Calculated properties

FeZr2S4 (Cm) by r2SCAN meta-GGA (remark: without LO-TO splitting) => top zone-centre optical mode 391 cm-1
V<sub>4</sub>SiSe<sub>8</sub> (F-43m) by r2SCAN meta-GGA (remark: without LO-TO splitting) => top zone-centre optical mode 374 cm-1